WC gives the (001) facet of rocksalt TaC (11.1 Å film) a density of states within about 0.2 eV of the Fermi energy of 0.324 states/eV per atom.

DFT-PBE gives the (010) surface of CoCuSi2 (Pmn21) (10.3 Å film) a density of states within about 0.2 eV of the Fermi energy of 0.429 states/eV per atom.

DFT-PBEsol predicts that In2BPSb2 (P3m1) has a density of states within about 0.2 eV of the Fermi energy of 0.146 states/eV per atom.

DFT (LDA) predicts that the (110) facet of NiCo2Si6 (Immm) (12.2 Å film) has a density of states within about 0.2 eV of the Fermi energy of 0.307 states/eV per atom.

DFT-PBE predicts that a film, in (100) orientation, of FeNaAs (about 8 Å thick (on the ordered crystal's own axes)) has a density of states within about 0.2 eV of the Fermi energy of 0.515 states/eV per atom, an electron spin polarization in an energy window around EF of -31.55 % and a maximum local spin moment of 2.016 μ_B.

DFT (r2SCAN) predicts that the (110) facet of FeMnV2 (P4/mmm) (6.0 Å film) (remark: doubtful) has a density of states within about 0.2 eV of the Fermi energy of 0.687 states/eV per atom, an electron spin polarization in an energy window around EF of -20.94 % and a maximum local spin moment of 3.389 μ_B.

DFT (r2SCAN) gives the (010) facet of Cu5Ni (C2/m) (7.2 Å film) a density of states within about 0.2 eV of the Fermi energy of 0.407 states/eV per atom.

DFT-PBEsol predicts that a film, in (110) orientation, of PbAgLi2 (about 9 Å thick, with Sb for the outermost Pb) has a density of states within about 0.2 eV of the Fermi energy of 0.268 states/eV per atom.

DFT (LDA) predicts that the (001) facet of V3Si4As2 (C222) (6.4 Å film) has a density of states within about 0.2 eV of the Fermi energy of 0.860 states/eV per atom.

DFT (r2SCAN) gives the (010) facet of AlCuNi (Cm) (6.8 Å film) a density of states within about 0.2 eV of the Fermi energy of 0.644 states/eV per atom.

DFT (r2SCAN) predicts that the (100) facet of petříčekite (CuSe2) (12.7 Å film) has a density of states within about 0.2 eV of the Fermi energy of 0.509 states/eV per atom.

DFT-PBE gives the (001) facet of Pt2Mo-type Ni2V (7.5 Å film) a density of states within about 0.2 eV of the Fermi energy of 1.403 states/eV per atom.

DFT (LDA) gives AuAl (Pnma) a density of states within about 0.2 eV of the Fermi energy of 0.238 states/eV per atom.

DFT-PBE gives MnP-type ZrTe (Pnma) a density of states within about 0.2 eV of the Fermi energy of 0.427 states/eV per atom.

DFT-PBEsol gives the (010) facet of SnIn (C2/m) (5.1 Å film) (remark: doubtful) a density of states within about 0.2 eV of the Fermi energy of 0.452 states/eV per atom.

DFT-PBEsol gives the (010) facet of NbTi2Zr2N5 (Immm) (4.4 Å film) a density of states within about 0.2 eV of the Fermi energy of 0.578 states/eV per atom.